Calculated properties

amorphous InGaZnO4, O atom (neighbours Zn at 1.91 Å (which has 4 O), Zn at 1.96 Å (5 O), Zn at 1.99 Å (5 O), Zn at 2.07 Å (4 O)), defect-free, quenched sample 6
functional: r2SCAN meta-GGA
remark: not checked against measurements; a learned potential made the glass
initial-state chemical shift of the O 1s binding energy from its mean in the defect-free film: 0.11 eV